Computed values

RbAuS2 (Pmmm, no. 47) by PBEsol (remark: doubtful) => total (electronic + ionic) dielectric constant 9.2
chalcopyrite CdSiP2, +1.2% uniaxial deformation along [110] by r²SCAN => total (electronic + ionic) dielectric constant 12.2